rev-vdW-DF2 gives an ordered monolayer of the thiol C6HF5S (R-SH → RS* + ½ H2, R = pentafluorophenyl) on bare Mo(110) (4.09 molecules per nm², 2 per cell) (remark: this kind of calculation missed its lab check) a monolayer thickness d between the uppermost atoms of the uncoated substrate and of the molecules, neglecting H of 7.7 Å.

rev-vdW-DF2 predicts that an ordered monolayer of the amine C10H6F17N (R-NH2 → RNH2*, R = 1H,1H,2H,2H-perfluorodecyl) on bare Ta(110) substrate (2.61 molecules per nm², 1 per cell) (remark: this kind of calculation missed its lab check) has a monolayer thickness d between the uppermost atoms of the uncoated substrate and of the molecules, neglecting H of 11.7 Å.

rev-vdW-DF2 gives an ordered monolayer of the thiol C10H5F17S (R-SH → RS* + H*, R = 1H,1H,2H,2H-perfluorodecyl, H* on a surface anion) on unmodified GaN (10-10) surface (2.03 molecules per nm², 1 per cell) (remark: this kind of calculation missed its lab check) a monolayer thickness d between the uppermost atoms of the uncoated substrate and of the molecules, neglecting H of 9.1 Å.

rev-vdW-DF2 predicts that an ordered monolayer of the phosphonic acid C10H6F17O3P (R-PO(OH)2 → RPO3H* + H*, R = 1H,1H,2H,2H-perfluorodecyl, H* on a surface anion) on bare tetragonal SrTiO3(001), SrO-ended (2.2 molecules per nm², 2 per cell) (remark: this kind of calculation missed its lab check; protons moved, so the layer isn't quite the equation's product; includes a rearrangement of the surface) has a monolayer thickness d between the uppermost atoms of the uncoated substrate and of the molecules, neglecting H of 11.2 Å.